Pt5Cu (space group P4/mmm), (110) surface, 3.9 Å film
functional: r2SCAN
remark: doubtful
DOS within ~0.2 eV of E_F: 1.419 states/eV per atom

hexagonal MoZnN2 (space group P6_3mc)
functional: SG4
DOS within ~0.2 eV of E_F: 0.036 states/eV per atom